Calculated properties

Q: What does optB88-vdW//rev-vdW-DF2 give for the reaction Ni(CH3C(CH2)CH3)Cl* → NiCl* + CH3C(CH2)CH3* on Al/Ni-terminated NiAl(110) (remark: the same calculation in rev-vdW-DF2 missed its lab check; only an estimate, as no saddle converged)?
A: The activation barrier from the adsorbed reactant is 1.37 eV.

Task: estimate the HISS result for V_O containing one H in amorphous In_1Ga_3Zn_2O_x (remark: a learned potential made the glass; not checked against measurements).
Answer: standard deviation over sites of the reaction energy per H of filling the vacancy from H2 gas (charge 0 when empty and +1 when filled, Fermi level at the conduction band minimum) 0.56 eV and standard deviation over sites of the reaction energy per H of filling the vacancy from H2 gas (charge +2 when empty and +1 when filled, Fermi level at the conduction band minimum) 0.62 eV

Task: estimate the r2SCAN+rVV10 result for the reaction Si-O + HCl → Si-Cl + H-O of one molecule with one Si-O bond in SiO2 glass (single typical site: bond length 1.61 Å, Si under attack with 4 O neighbors, departing O with 2 Si neighbors and a bond angle of 158°) (remark: this method missed its lab check on reaction energies; a learned potential made the glass).
Answer: free energy of reaction (each gas at 1 bar, 25 °C) 1.61 eV, free energy of reaction (each gas at 1 bar, 400 °C) 2.19 eV and free energy of reaction (each gas at 1 bar, 900 °C) 2.92 eV

Q: What does harmonic transition-state theory on r2SCAN+rVV10//rev-vdW-DF2 give for the reaction CHCHCHCCH* → CHCCHCHC* + H* on Ru(10-11) (remark: the same calculation in rev-vdW-DF2 missed its lab check on barriers)?
A: The log10 of the forward rate constant in s⁻¹ (200 °C) is 10.3, the log10 of the forward rate constant in s⁻¹ (300 °C) is 10.8, the log10 of the forward rate constant in s⁻¹ (400 °C) is 11.2 and the log10 of the backward rate constant in s⁻¹ (300 °C, per site at unit coverages) is 6.0.

Q: What does ωB97M-V//ωB97X-D3(BJ) give for the gas-phase dissociation GeH2(tBu)⁺ → GeH(tBu) + H⁺ (remark: not checked against measurements)?
A: The dissociation energy at 0 K is 8.87 eV.

Task: estimate the ωB97M-V//r2SCAN+rVV10 result for the reaction [C4H11O3P]* + Ru(tmm)(CO)3 → [C4H11O3P]Ru(tmm)(CO)2* + CO (Ru(tmm)(CO)3 = tricarbonyl(trimethylenemethane)ruthenium) at a full inhibitor layer of butylphosphonic acid (bound by BuPO3H2 + OH* → PC4H10O3* + H2O; 4.5 per nm²) on hydroxylated m-ZrO2(-111) surface (4.5 bridging OH/nm²) (supercell area of 1.33 nm²) (remark: not checked against measurements; the reference layer relaxed to a lower form; the separated products may be too high).
Answer: reaction energy (from the separated reactants to the separated products) 1.52 eV

Task: estimate the r2SCAN-D4//ωB97X-D3(BJ) result for the gas-phase dissociative ionization e⁻ + Mg(thd) → Mg⁺ + thd + 2 e⁻ (thd: 2,2,6,6-tetramethyl-3,5-heptanedionato) (remark: not checked against measurements).
Answer: thermochemical threshold energy at 0 K 11.01 eV

Q: What does PBEsol + Boltzmann transport with a constant mean free path give for TiReSi (P-62m) (r2SCAN structure) (remark: the same calculation in r2SCAN missed its lab check; so anisotropic that a polycrystal's value can lie far from the mean)?
A: The ordinary weak-field Hall coefficient at 295 K (negative if electron-like) (field along a) is 13.8 ×10⁻¹⁰ m³/C, the ordinary weak-field Hall coefficient at 295 K (negative if electron-like) (field along c) is 26.0 ×10⁻¹⁰ m³/C and the ordinary weak-field Hall coefficient at 295 K (negative if electron-like) (averaged over directions) is 17.9 ×10⁻¹⁰ m³/C.

Q: What does r2SCAN-D4//ωB97X-D3(BJ) give for the gas-phase electron-impact dissociative ionization HfO + e⁻ → O⁺ + Hf + 2e⁻ (remark: not checked against measurements; includes a large, rough spin-orbit shift; an atom's spin-orbit lowering may be too small)?
A: The thermochemical threshold energy at 0 K is 21.92 eV.

Q: What does a collision-limit estimate on ωB97M-V//PBE0-D3(BJ) give for the gas-phase reaction HfMe(OMe)3 → HfMe(OMe)2 + OMe (remark: not checked against measurements)?
A: The log10 of an upper bound on the high-pressure rate constant in s⁻¹ (200 °C) is -36.4, the log10 of an upper bound on the high-pressure rate constant in s⁻¹ (300 °C) is -26.6 and the log10 of an upper bound on the high-pressure rate constant in s⁻¹ (400 °C) is -19.7.

Q: What does r2SCAN on HSE06 geometries give for the F_i-Al_Hf complex in m-HfO2 (charge -1, spin 1/2, about C1 symmetry, nucleus: Al with 5 O at 1.83 to 2.13 Å, part of the defect, 3.58 Å from the atom with the most spin) (remark: this charge is never the stable one)?
A: The quadrupole coupling eQVzz/h of ²⁷Al is 6.74 MHz and the net spin on the atom (in its Voronoi cell) is 0.000 electrons.

Q: What does rev-vdW-DF2 give for the reaction CHC* + O* → C2* + OH* on Pt(111) (remark: not checked against measurements)?
A: The reaction energy (each species adsorbed separately) is 0.86 eV.

Q: What does harmonic transition-state theory on RPBE//rev-vdW-DF2 give for the dissociation of adsorbed Ta(CH3O)2(NH3) to adsorbed Ta(CH3O)2 and NH3 on N-terminated ε-TaN(10-11) (remark: the barrier may be too low, as DFT didn't follow the whole path)?
A: The log10 of the forward rate constant in s⁻¹ (200 °C) is 8.8, the log10 of the forward rate constant in s⁻¹ (300 °C) is 9.6, the log10 of the forward rate constant in s⁻¹ (400 °C) is 10.2 and the log10 of the backward rate constant in s⁻¹ (300 °C, per site at unit coverages) is 2.4.

Task: estimate the RPBE//r2SCAN+rVV10 result for the etch step Cl(g) → Cl (on the site's own Si), with the surface's Ge-Si (the named bond) parted (the first reaction of Cl• near the Si-Ge back bond of (*Ge)(*Si)SiCl2; once the site has reacted with 1 Cl2; Ge in place of one of the site's Si neighbours) on mono-Cl-terminated Si(100)-(2×1) (one Cl bonded to each dimer atom) (cell area 1.18 nm²) (remark: r2SCAN+rVV10 missed its lab check on barriers; another bond may react more easily; includes the strain of a crowded layer; semilocal DFT tends to lower or remove radicals' barriers; the path was followed in a higher electronic state; the saddle may be that of another motion).
Answer: activation barrier (from the adsorbed state) 0.31 eV and reverse barrier 1.95 eV

Q: What does scalar-relativistic r2SCAN give for a free pair of neutral cadmium and iodine atoms (energies in the center-of-mass system, collision at zero impact parameter, lowest state found) (remark: not checked against measurements)?
A: The distance of closest approach (at 1 eV) is 2.117 Å, the distance of closest approach (at 3 eV) is 1.998 Å, the distance of closest approach (at 10 eV) is 1.781 Å, the distance of closest approach (at 30 eV) is 1.530 Å, the distance of closest approach (at 100 eV) is 1.242 Å and the distance of closest approach (at 300 eV) is 0.995 Å.

Task: estimate the r2SCAN on r2SCAN+rVV10 geometries result for the reaction Ti-O + H2O → Ti-OH + H-O of one molecule with one Ti-O bond in SrTiO3 glass (attack on Ti in one TiO5 unit, breaking a representative 1.83 Å bond to O with 2 Ti and 2 Sr neighbors at 90°, 94° and 129° to that bond) (remark: barely checked against measurements; a learned potential made the glass; other bonds change too; probably about 0.2 eV too low, to judge by coupled cluster on molecules; the search is unsure in glasses with a metal; the attacked bond doesn't fully break).
Answer: transition-state energy (relative to the free gas and the empty glass) 0.99 eV